Si: the Si(001) surface with 1 N, 2 O and 2 H added, structure b22044
functional: PBEsol
energy relative to the initial configuration: -0.98 eV

HfO2: monoclinic HfO2 with 1 O and 4 H added, in charge state +2, structure 15ddb4
functional: PBEsol
energy relative to the initial configuration: -0.08 eV